Calculated properties

Crystal	Symmetry	System	Theory	κ_L [W m-1 K-1]	κ_L (isotopically pure) [W m-1 K-1]	Lattice thermal conductivity at a grain size of 100 nm [W m-1 K-1]	Lattice thermal diffusivity [mm²/s]	Isochoric volumetric heat capacity [MJ/(m³ K)]	Heat-capacity-weighted anharmonic phonon linewidth as a percentage of frequency
YScTeO₆	#163	T = 600 K	r2SCAN	4.7	4.7	3.5	1.6	2.95	2.6